{"compound": "monoclinic In2Cu2STeSe2", "space_group": "C2, No. 5", "method": "r²SCAN", "remark": "doubtful: it includes the strain energy of another functional's geometry", "enthalpy of mixing ΔH_mix from the C2 end members Cu2In2SSe3 and Cu2In2STe3 [meV atom⁻¹]": 4.799}